Ir3CuAl6 [P3m1] by DFT (PBEsol) -> DOS within ~0.2 eV of E_F 0.400 states/eV per atom
MgHg2SSe2 [P3m1] by BEEF-vdW -> DOS within ~0.2 eV of E_F 0.431 states/eV per atom
Ca4AgTiN2 [Amm2], using the Ca4AgSnN2 cell parameters by DFT (PBEsol) -> DOS within ~0.2 eV of E_F 0.533 states/eV per atom, spin polarisation of the electronic states near the Fermi level 39.95 %, largest local magnetic moment (spin contribution) 1.667 Bohr magnetons
BeSn2ZnTe4 [C2/m], -1% biaxial strain in the (001) plane by DFT (PBEsol) -> DOS within ~0.2 eV of E_F 0.286 states/eV per atom, energy difference ΔE with respect to the unstrained lattice 1.218 meV atom⁻¹, average of the two in-plane principal stresses (tension taken as positive) -0.786 GPa
TiNbSi4 [F222], -1.2% uniaxial strain along [010] by DFT-LDA -> DOS within ~0.2 eV of E_F 0.258 states/eV per atom
PdNi3B2 [Fmm2], uniaxial strain ∥ [100]: +2%, transverse dimensions constant by BEEF-vdW -> DOS within ~0.2 eV of E_F 0.586 states/eV per atom, energy difference ΔE with respect to the unstrained lattice 3.543 meV atom⁻¹, applied uniaxial stress (σ > 0 for tension) 5.819 GPa
AgIn6Sb [P4/mmm] by DFT-LDA -> DOS within ~0.2 eV of E_F 0.453 states/eV per atom
Ti4CN3 [Cmmm], +0.8% strain applied along the [010] axis by DFT (PBEsol) -> DOS within ~0.2 eV of E_F 0.363 states/eV per atom, energy difference ΔE with respect to the unstrained lattice 0.930 meV atom⁻¹, applied uniaxial stress (σ > 0 for tension) 4.298 GPa
CaAu4P2 [R-3m] by HSE06 hybrid DFT -> DOS within ~0.2 eV of E_F 0.103 states/eV per atom
VAg8 [I4/mmm], using the VPt8 cell parameters by DFT (PBEsol) -> DOS within ~0.2 eV of E_F 0.638 states/eV per atom, spin polarisation of the electronic states near the Fermi level 42.41 %, largest local magnetic moment (spin contribution) 2.389 Bohr magnetons
Cd3SbBr3 [Pm-3m], -3.6% biaxial strain parallel to (111) by WC -> DOS within ~0.2 eV of E_F 0.171 states/eV per atom, energy difference ΔE with respect to the unstrained lattice 14.32 meV atom⁻¹, average of the two in-plane principal stresses (tension taken as positive) -2.308 GPa
Gd2Zn2In [P4/mbm], on the lattice of Gd2Cu2In by DFT (PBEsol) -> DOS within ~0.2 eV of E_F 0.639 states/eV per atom, spin polarisation of the electronic states near the Fermi level -12.40 %, largest local magnetic moment (spin contribution) 7.140 Bohr magnetons
Mg2Y3 [P4/mmm], at p = 6 GPa by HSE06 hybrid DFT -> DOS within ~0.2 eV of E_F 0.804 states/eV per atom
Ga5Bi2AsSb2 [I-4m2] by HSE06 hybrid DFT -> DOS within ~0.2 eV of E_F 0.011 states/eV per atom
Sn2S3Te [P3m1], +3% uniaxial strain along [1-100] by rev-vdW-DF2 -> DOS within ~0.2 eV of E_F 0.258 states/eV per atom, energy difference ΔE with respect to the unstrained lattice 3.900 meV atom⁻¹, applied uniaxial stress (σ > 0 for tension) 1.658 GPa
SrIr4P3 [P4/mmm] by r2SCAN meta-GGA -> DOS within ~0.2 eV of E_F 0.326 states/eV per atom
Ti4Si3Ge [P2/m], +3% strain applied along the [100] axis by WC -> DOS within ~0.2 eV of E_F 0.568 states/eV per atom, energy difference ΔE with respect to the unstrained lattice 4.546 meV atom⁻¹, applied uniaxial stress (σ > 0 for tension) 3.085 GPa
CsRb3Cu2Sn2 [Pm], +1% biaxial strain in the (010) plane by HSE03 -> DOS within ~0.2 eV of E_F 0.595 states/eV per atom
W2Ru7Co [P3m1] by OFR2 -> DOS within ~0.2 eV of E_F 0.914 states/eV per atom, spin polarisation of the electronic states near the Fermi level -2.31 %, largest local magnetic moment (spin contribution) 0.946 Bohr magnetons
HfFeRhIn [F-43m] by DFT-LDA -> DOS within ~0.2 eV of E_F 0.211 states/eV per atom, mean Fermi velocity ⟨v_F⟩ 2.961 10⁵ m/s
Au2CuIn2 [C2/m] by vdW-DF-cx+SOC -> DOS within ~0.2 eV of E_F 0.302 states/eV per atom
L12 TiCo3, -3% biaxial strain parallel to (110) by LDA+SOC -> DOS within ~0.2 eV of E_F 1.378 states/eV per atom, largest local magnetic moment (spin contribution) 0.054 Bohr magnetons, maximum absolute m_orb over all atomic sites 0.003 Bohr magnetons
LiYbAg2Sb2 [P-3m1], -3% biaxial strain parallel to (0001) by HSE06 hybrid DFT -> DOS within ~0.2 eV of E_F 0.327 states/eV per atom
PbGeSi [P-3m1] by DFT-LDA (remark: doubtful) -> DOS within ~0.2 eV of E_F 0.510 states/eV per atom
Au2CuIn [P4/mmm], on the lattice of Ni2CuIn by DFT (PBEsol) -> DOS within ~0.2 eV of E_F 0.244 states/eV per atom
Lu6NiIn2 [P-62m] by r2SCAN meta-GGA -> DOS within ~0.2 eV of E_F 1.074 states/eV per atom
Zr2Ta2C3 [C2/m] by HSE03 -> DOS within ~0.2 eV of E_F 0.262 states/eV per atom
YTiMoIr2 [I-4m2] by TM -> DOS within ~0.2 eV of E_F 0.686 states/eV per atom
Ru7Co [Fm-3m] by mBEEF -> DOS within ~0.2 eV of E_F 0.979 states/eV per atom
ZrTi3Si3Ge [Pm] by HSEsol -> DOS within ~0.2 eV of E_F 0.249 states/eV per atom
K2TiN2 [P-3m1], +2.4% (0001) biaxial strain, out-of-plane dimension fixed by MS-PBEl -> DOS within ~0.2 eV of E_F 0.493 states/eV per atom
PtTa2Te6 [P-1] by rev-vdW-DF2 (remark: doubtful: it relaxed to a cell whose proportions differ from the given one's by over 8%) -> DOS within ~0.2 eV of E_F 0.433 states/eV per atom